| Crystal | Symmetry | Method | Energy offset between the first and second valence bands [eV] |
|---|---|---|---|
| BaSnP<sub>2</sub>O<sub>8</sub> | P-3 | DFT-r2SCAN | 0.00 |
| ZnPbLi<sub>2</sub>O<sub>4</sub> | P2/m | DFT-r2SCAN | 0.13 |
| FrSnSb | P63mc | r²SCAN+rVV10 | 0.81 |
| Ga<sub>2</sub>CuLiSe<sub>4</sub> | I-42m | DFT-r2SCAN | 0.00 |
| Fr2NaAcCl6 | Fm-3m | r²SCAN+rVV10 | 0.00 |
| Cs<sub>2</sub>SeBr<sub>4</sub> | I4/mmm | r²SCAN+rVV10 | 0.83 |
| YLaLi<sub>2</sub>Se<sub>4</sub> | P2/m | DFT-r2SCAN | 0.12 |
| C<sub>8</sub>H<sub>18</sub>N<sub>4</sub>O<sub>6</sub> | P2<sub>1</sub>/c | r²SCAN+rVV10 | 0.00 |